InMg14Sn (P4/mmm, no. 123), Ag-for-Mg substitution (AgMg) (site 2 of 5), 1 in 28 by DFT (LDA) → D(E) averaged from about 0.4 eV below to about 0.4 eV above EF 0.351 states/eV per atom
AgAl4Cu15 (P4/mmm, no. 123), Cd-for-Al substitution (CdAl) (site 1 of 2), 12.5% Cd by r2SCAN+D4 → D(E) averaged from about 0.4 eV below to about 0.4 eV above EF 0.278 states/eV per atom
Ba2InPt4Sn (P-3m1, no. 164), neutral Pt vacancy defect (VPt) (next to 3 In and 3 Pt), 32-atom cell by DFT-r2SCAN → D(E) averaged from about 0.4 eV below to about 0.4 eV above EF 0.436 states/eV per atom
SrAg5 (F-43m), Na substituting for Sr, 1 in 4 by DFT-r2SCAN → D(E) averaged from about 0.4 eV below to about 0.4 eV above EF 0.332 states/eV per atom
Ni2YZn3 (P6/mmm, no. 191) by r2SCAN+rVV10 → D(E) averaged from about 0.4 eV below to about 0.4 eV above EF 0.564 states/eV per atom
Mo2STe7V2 (P3m1, no. 156) by r2SCAN+rVV10 → D(E) averaged from about 0.4 eV below to about 0.4 eV above EF 0.343 states/eV per atom, spin polarization P close to the Fermi level 26.33 %, largest on-site spin moment 1.358 μ_B
Cr4Se8Sr (R-3m, no. 166), Ta-for-Cr substitution (TaCr) (site 1 of 2), 1 in 8 by DFT-r2SCAN → D(E) averaged from about 0.4 eV below to about 0.4 eV above EF 0.273 states/eV per atom, spin polarization P close to the Fermi level 69.26 %, total spin magnetic moment of the cell 19.48 μ_B, largest on-site spin moment 3.031 μ_B
Mo6NbTaTi (Fmm2, no. 42) by DFT-HSE06 → D(E) averaged from about 0.4 eV below to about 0.4 eV above EF 0.575 states/eV per atom
Y8Sn5Bi (I-4) by DFT-PBEsol → D(E) averaged from about 0.4 eV below to about 0.4 eV above EF 0.660 states/eV per atom
Ag2Pd9Pt (P4/mmm, no. 123), neutral Ag-on-Pd antisite defect (AgPd) (site 4 of 4), 24-atom cell by DFT-PBEsol → D(E) averaged from about 0.4 eV below to about 0.4 eV above EF 1.259 states/eV per atom
C4Ge3Si (Pm, no. 6), Sn-for-Si substitution (SnSi), 1 in 4 by GFN1-xTB (tight binding) (remark: doubtful: it relaxed to a cell whose proportions differ from the given one's by over 8%) → D(E) averaged from about 0.4 eV below to about 0.4 eV above EF 0.251 states/eV per atom
As3CaRh4 (P4/mmm, no. 123) by DFT-r2SCAN → D(E) averaged from about 0.4 eV below to about 0.4 eV above EF 0.434 states/eV per atom
Hf3Se6Te4Zr2 (P3m1, no. 156), Sn-for-Zr substitution (SnZr) (site 1 of 2), 1 in 6 by DFT-r2SCAN → D(E) averaged from about 0.4 eV below to about 0.4 eV above EF 0.196 states/eV per atom
AgAl7 (R-3m, no. 166), Ga-for-Al substitution (GaAl) (site 1 of 4), 1 in 28 by DFT-r2SCAN → D(E) averaged from about 0.4 eV below to about 0.4 eV above EF 0.334 states/eV per atom
AlMg3Zn8 (R3m, no. 160), Ga-for-Al substitution (GaAl), 1 in 4 by DFT-r2SCAN (remark: doubtful) → D(E) averaged from about 0.4 eV below to about 0.4 eV above EF 0.247 states/eV per atom
Mo2S3Te5V2 (P3m1, no. 156) by rVV10 → D(E) averaged from about 0.4 eV below to about 0.4 eV above EF 0.367 states/eV per atom, spin polarization P close to the Fermi level -17.04 %, largest on-site spin moment 0.897 μ_B